Simulation summary

DFT-r2SCAN run on Hg₃ZnSe₂Te₂ (R3m), (11-20)-oriented surface, 6.6 Å thick film finished: ionization potential = 5.39 eV
r²SCAN+rVV10 run on AuNbS3 (P21/m), sheet, 2 layers finished: ionization potential = 5.78 eV
r²SCAN+rVV10+SOC run on 14H-PbI₂ (P3m1), freestanding sheet, 3 monolayers finished: ionization potential = 6.25 eV
DFT-HSE06 run on GdS2 (P21/c), (001) surface, 7.8 Å film finished: ionization potential = 6.58 eV
HISS+SOC run on MgSe₂ (C2/m), (1 0 0)-oriented surface, 9.2 Å thick film finished: ionization potential = 5.99 eV
DFT (LDA) run on Mg₂Nb₂O₇ (C2/m), (1 1 0)-oriented surface, 5.2 Å thick film finished: ionization potential = 7.50 eV
TASK run on Cs₂ThI₆, (111) thin film, ~14 Å thick, indexed on the ordered crystal's axes finished: ionization potential = 6.25 eV
DFT-PBEsol run on LaCO (C2/m), (010) surface, 4.0 Å film finished: ionization potential = 4.94 eV
DFT-HSE06 run on Cd2HgZn2Se5 (R3m), (11-20) surface, 8.3 Å film finished: ionization potential = 6.20 eV
HSEsol run on AgAlSe₂ (P3m1), (11-20)-oriented surface, 3.7 Å thick film finished: ionization potential = 6.52 eV
DFT-r2SCAN run on Al₅AsSb₄ (Imm2), (1 0 0)-oriented surface, 4.3 Å thick film finished: ionization potential = 5.51 eV
DFT-r2SCAN run on Cs₂PoAt₆ (Fm-3m), (1 1 1)-oriented surface, 13.8 Å thick film finished: ionization potential = 5.62 eV
mTASK run on In₂AlNP₂ (Imm2), (1 0 0)-oriented surface, 9.4 Å thick film finished: ionization potential = 5.08 eV
r²SCAN+rVV10 run on ZrSnO₄ (C2/c), (0 0 1)-oriented surface, 7.6 Å thick film finished: ionization potential = 6.72 eV
r²SCAN+D4 run on K4AgCl5 (I4), (100) surface, 4.8 Å film finished: ionization potential = 5.25 eV
rVV10 run on Sc₂Bi₂Sb₂Te₉ (Cm), freestanding sheet, 2 monolayers finished: ionization potential = 5.15 eV
DFT-r2SCAN run on KScTi₂O₆ (C2/c), (0 0 1)-oriented surface, 11.7 Å thick film finished: ionization potential = 6.26 eV
DFT-PBEsol run on Sr2CaO3 (P-3m1), (10-10) surface, 9.2 Å film finished: ionization potential = 3.13 eV
DFT (LDA) run on InSiTe3 (C2/m), sheet, 2 layers finished: ionization potential = 5.40 eV
DFT-HSE06 run on CaV₂O₆ (C2/c), (0 0 1)-oriented surface, 11.1 Å thick film finished: ionization potential = 7.98 eV
DFT (LDA) run on SrAuAs (I4₁md), (1 1 0)-oriented surface, 7.7 Å thick film finished: ionization potential = 4.01 eV
DFT (LDA) run on CaSn₂Te₃, (001) thin film, slab thickness ca. 13 Å, Miller indices {110} in the underlying cubic lattice, S substitution at the outermost Te positions finished: ionization potential = 5.24 eV
HSEsol run on In₄GaP₄As (Imm2), (1 0 0)-oriented surface, 4.1 Å thick film finished: ionization potential = 5.63 eV
DFT-r2SCAN run on InNbO₄ (P2/c), (0 1 0)-oriented surface, 5.8 Å thick film finished: ionization potential = 7.51 eV
DFT-r2SCAN run on Zn₂VO₄ (C2/m), (1 0 0)-oriented surface, 10.2 Å thick film finished: ionization potential = 5.14 eV
WC run on AlPSiS, neutral silicon-site vacancy in a sheet, simulation box of 48 atoms (remark: doubtful) finished: ionization potential = 5.51 eV
r²SCAN+D3(BJ)-ATM run on Y₂LuScO₆ (P-6m2), (11-20)-oriented surface, 5.4 Å thick film finished: ionization potential = 4.50 eV
DFT-PBEsol run on Lu₂O₃ (R-3c), (0001)-oriented surface, 4.9 Å thick film finished: ionization potential = 3.40 eV
HSE12 run on BeCdZnTe₃ (P3m1), (11-20)-oriented surface, 6.4 Å thick film finished: ionization potential = 6.00 eV
DFT-HSE06 run on Hf₂FePtSb₂ (I-42d), (1 1 0)-oriented surface, 10.9 Å thick film finished: ionization potential = 4.28 eV
PBEsol+D3 run on LiSrAs (Pnma), (0 1 0)-oriented surface, 11.2 Å thick film finished: ionization potential = 2.73 eV
DFT-PBEsol run on stannite Ag₂CdGeSe₄, (1 0 0)-oriented surface, 8.8 Å thick film finished: ionization potential = 5.58 eV